| Crystal | Space group | System | Method | Ionization potential [eV] |
|---|---|---|---|---|
| TiVO3 | R-3, #148 | (01-12)-oriented surface, O-terminated, with O and TiV beneath, from the bulk band edges | HSE06 | 4.20 |